Calculated properties

DD-PBE0 on HSE06 geometries gives an interstitial copper atom adjacent to a nitrogen dopant on an oxygen site in α-quartz silica (q = +2, S = 1, approximate C1 symmetry) a net spin on all the Cu atoms of 0.84 electrons, a net spin on all the N atoms of 0.94 electrons, a net spin on all the O atoms of 0.22 electrons and a net spin on all the Si atoms of 0.00 electrons.